First-principles data

r2SCAN+D3(BJ) predicts that a sheet of GaSe in C2/m (2 layers) has a cleaving energy of 0.28 J/m2. PBE+D3(BJ) gives a 2D sheet of monoclinic WVS4 in C2/m (1-layer) a cleaving energy of 0.59 J/m2.